Computed values

When SrMg₂H₆ in P3̄1m, No. 162 (-1.5% biaxial strain parallel to (112̄0)) is calculated with hybrid DFT (HSE06), the strain normal to the (11-20) plane is 1.099 %.
When wurtzite boron monophosphide (+0.75% biaxial strain parallel to (112̄0)) is calculated with hybrid DFT (HSE06), the strain normal to the (11-20) plane is -0.143 %.
We ran DFT (r2SCAN) on LaPtSn in P6̄m2, No. 187 (-3.6% biaxial strain parallel to (112̄0)) and found that its strain normal to the (11-20) plane is 3.978 %.
We ran DFT-PBEsol on Sn₂GeSe₃ in P3m1, No. 156 (+1.6% biaxial strain parallel to (112̄0)) and found that its strain normal to the (11-20) plane is -0.950 %.
When RbY₂InS₄ in P6̄m2, No. 187 (+1% biaxial strain parallel to (112̄0)) is calculated with DFT (r2SCAN), the strain normal to the (11-20) plane is -0.610 %.
We ran DFT (r2SCAN) on Rb₂LiIrBr₆ in P3̄m1, No. 164 (+1.2% biaxial strain parallel to (112̄0)) and found that its strain normal to the (11-20) plane is -0.448 %.
When wurtzite cadmium(II) telluride in P6₃mc, No. 186 (-0.75% biaxial strain parallel to (112̄0)) is calculated with DFT (r2SCAN), the strain normal to the (11-20) plane is 0.784 %.
When KSrRhF₆ in P312, No. 149 (+0.5% biaxial strain parallel to (112̄0)) is calculated with DFT (r2SCAN), the strain normal to the (11-20) plane is -0.599 %.
When CdGa₄Bi₄Te in R3m, No. 160 (-1.5% biaxial strain parallel to (112̄0)) is calculated with DFT (r2SCAN), the strain normal to the (11-20) plane is 1.074 %.
When GaAl₂As₃ in P3m1, No. 156 (+2.4% biaxial strain parallel to (112̄0)) is calculated with DFT-PBEsol, the strain normal to the (11-20) plane is -1.331 %.
We ran r2SCAN+D3(BJ) on alpha-mercury(II) sulfide (-1.6% biaxial strain parallel to (112̄0)) and found that its strain normal to the (11-20) plane is 1.153 %.
We ran DFT (r2SCAN) on KAgF₂ in P6₃/mmc, No. 194 (+1.5% biaxial strain parallel to (112̄0)) and found that its strain normal to the (11-20) plane is -2.010 %.
We ran DFT (r2SCAN) on 6H-carborundum (+1% biaxial strain parallel to (112̄0)) and found that its strain normal to the (11-20) plane is -0.287 %.
When SrCuGe in P6₃/mmc, No. 194 (-0.8% biaxial strain parallel to (112̄0)) is calculated with DFT (r2SCAN), the strain normal to the (11-20) plane is 0.635 %.
We ran DFT (r2SCAN) on LaInSi₂ in P3̄m1, No. 164 (-3% biaxial strain parallel to (112̄0)) and found that its strain normal to the (11-20) plane is 2.897 %.
We ran DFT (r2SCAN) on Al₃NPAs in P3m1, No. 156 (-0.5% biaxial strain parallel to (112̄0)) and found that its strain normal to the (11-20) plane is 0.476 %.
When MgZrTeO₆ in P312, No. 149 (+1% biaxial strain parallel to (112̄0)) is calculated with hybrid DFT (HSE06), the strain normal to the (11-20) plane is -0.731 %.
When TaW₄ in R3̄m, No. 166 (-1% biaxial strain parallel to (112̄0)) is calculated with DFT (r2SCAN), the strain normal to the (11-20) plane is 0.879 %.
We ran DFT (r2SCAN) on zinc monosulfide (ZnS) in P3m1, No. 156 (-2% biaxial strain parallel to (112̄0)) and found that its strain normal to the (11-20) plane is 1.690 %.
When NiAs-type scandium monotelluride (+2% biaxial strain parallel to (112̄0)) is calculated with DFT (r2SCAN), the strain normal to the (11-20) plane is -1.735 %.
When barium metatantalate (BaTa₂O₆) in P3̄1m, No. 162 (-1.5% biaxial strain parallel to (112̄0)) is calculated with DFT (r2SCAN), the strain normal to the (11-20) plane is 1.266 %.
We ran hybrid DFT (HSE06) on B8 baria (-3% biaxial strain parallel to (112̄0)) and found that its strain normal to the (11-20) plane is 2.901 %.
When NaLiCdO₂ in P3m1, No. 156 (+3% biaxial strain parallel to (112̄0)) is calculated with DFT (r2SCAN), the strain normal to the (11-20) plane is -2.040 %.
We ran DFT (r2SCAN) on rhombohedral elemental antimony in R3̄m, No. 166 (+0.5% biaxial strain parallel to (112̄0)) and found that its strain normal to the (11-20) plane is -0.273 %.
We ran DFT (r2SCAN) on InGa5P3Sb3 in P3m1 (-3% biaxial strain in the (11-20) plane) and found that its strain normal to the (11-20) plane is 2.207 %.
When MoP in P-6m2 (+3% biaxial strain in the (11-20) plane) is calculated with DFT (r2SCAN), the strain normal to the (11-20) plane is -2.021 %.